formula, symmetry, system, method, remark, result, lab value
La2Sc4P2S, Cm, -, MACE-MPA-0 (machine-learned potential), -, bulk elastic modulus 56 GPa, -
Zr3Ru3GeSi2, P-62m, -, SevenNet-0 (machine-learned potential), -, lowest optical phonon frequency at Γ (imaginary shown as negative) 69.57 cm-1, -
Al7As4Sb3, R3, +0.8% uniaxial strain along [0001], HSE06, -, average strain perpendicular to the loading direction -0.159 %, -
Ti2ZrC, Cmmm, -, RPA@r²SCAN, -, formation enthalpy -0.5 eV/atom, -
MnS (manganese sulfide), R-3m, on the lattice of MnSe, r²SCAN+rVV10, -, magnetization M 0.0 Bohr magnetons per atom, -
cubic Sn3Y, -, -, MACE-MPA-0 (machine-learned potential), -, Voigt–Reuss–Hill shear modulus 18.10 GPa; Young's modulus (Voigt–Reuss–Hill average) 49.37 GPa; C11 73.13 GPa; C12 54.15 GPa; C44 27.84 GPa; Poisson's ratio (Hill) 0.364, -
Ge2Ga2Te5, P-3m1, +1% biaxial strain in the (0001) plane, MN12-SX, -, calculated bandgap 0.0 eV, -
Cs2InBr5, P4/mmm, -, HSE06, -, D_calc 3.783 g/cm3; avg. NN distance r_NN 2.982 Å; lattice parameter along the a axis 7.871 Å; c-axis lattice parameter 5.528 Å; average Br-site bond length (first coordination sphere) 2.687 Å, -
CdMgSe2, P3m1, -, PBEsol, -, harmonic average of the effective mass of holes over crystal directions 0.412 m₀, -
Cr2TaNbC4, R-3m, -, PET-OMat-S (machine-learned potential), -, C44 164.4 GPa; Poisson's ratio (Hill) 0.243; polycrystalline longitudinal elastic wave velocity v_l 6.960 km s⁻¹; polycrystalline transverse sound velocity 4.055 km s⁻¹; elastic-constant Debye temperature T_D 619.6 K, -
Al3Ga5As8, R3m, R3m order with 25% unlike pairs, r2SCAN, -, relative energy taking the R3m atomic ordering with 38% unlike-species pairs as zero -0.662 meV/atom, -
Ta4Os2NiPdSn4, I-4, -, PBEsol, -, elastic-constant Debye temperature T_D 304.1 K, -
CrAl2, Pnma, spins ferromagnetic, r²SCAN+SOC, -, calculated bandgap 0.0 eV, -
PdZn2PtLa4, Pmm2, -, PBEsol, -, formation enthalpy -0.6 eV/atom, -
Al4Ag, R-3m, -, EAM (force field), -, mean atomic volume 17 Å^3/atom, -
BaAg2Al, Cmcm, -, BEEF-vdW, -, N(E) within ~0.2 eV of E_F 0.698 states/eV per atom, -
full-Heusler Co2MnSi, -, "+2% biaxial strain in the (111) plane, other dimensions held", PBEsol, -, N(E) within ~0.2 eV of E_F 0.313 states/eV per atom; mean magnitude of the group velocity on the Fermi surface 5.051 10⁵ m/s; spin polarisation near the Fermi level 99.10 %; largest on-site spin moment 2.979 Bohr magnetons; elastic strain energy 14.90 meV/atom; average in-plane stress (tensile positive) 10.63 GPa, "unstrained Co2MnSi (Heusler, Fm-3m): ordered moment 3.57 μB (for Mn)"
cubic tungsten trioxide, -, +1.5% shear strain between [110] and [001], LDA, -, elastic strain energy 0.651 meV/atom; shear stress σ_s 1.031 GPa, -
AgCNSe, Pnnm, -, r2SCAN, -, formation enthalpy 0.3 eV/atom, -
Pt2Se3, R-3m, -, BEEF-vdW, -, mean atomic volume 22 Å^3/atom, -
Al2Sc3Y3N8, R3m, -, HISS, -, calculated smallest valence-to-conduction band gap at the same k-point 2.431 eV; harmonic average of the effective mass of holes over crystal directions 0.450 m₀, -
HgSn2CdSe4, P2/m, -, r2SCAN, -, N(E) within ~0.2 eV of E_F 0.241 states/eV per atom, -
Fe2WCSn, P4/mmm, "+2% biaxial strain in the (001) plane, other dimensions held", PET-OMat-S (machine-learned potential), -, elastic strain energy 12.19 meV/atom; average in-plane stress (tensile positive) 6.936 GPa, -
C28F14S2, P-1, -, rVV10, doubtful, harmonic average of the effective mass of holes over crystal directions 8.876 m₀, -